According to r²SCAN+rVV10, MoCl₅ on unpassivated, bare Cu(111) (molecularly adsorbed at 1.14 per nm²) has a shortest bond from adsorbate Mo to surface Cu of 2.61 Å, a shortest bond from adsorbate Cl to surface Cu of 2.33 Å and a largest change in Mo-Cl bond length on adsorption of 0.309 Å.